Computed values

CaGa2O4 [Cmcm] by DFT-r2SCAN => min. optical phonon freq. at Γ (imag. as negative) -38.93 1/cm, average electronic part of the relative permittivity 4.051, mean long-wavelength refractive index 2.013 [expt.: CaGa2O4 (phase not stated): refractive index = 1.751 (at 589 nm, least principal value)]
CdAl₂ [Fm3̄m, No. 225] by PET-OMat-S (machine-learned potential) => min. optical phonon freq. at Γ (imag. as negative) 190.3 1/cm
LaNi₄Ga [Cmmm, No. 65] by PET-OMat-S (machine-learned potential) => min. optical phonon freq. at Γ (imag. as negative) 94.02 1/cm
W₃Mn [Cmmm, No. 65] by PET-OMat-S (machine-learned potential) => min. optical phonon freq. at Γ (imag. as negative) 85.60 1/cm